{"compound": "TeI4", "space_group": "I41/amd", "system": "+2.4% biaxial strain in the (001) plane, other dimensions held", "method": "r²SCAN+D3(BJ)", "electron effective mass [mₑ]": 1.25}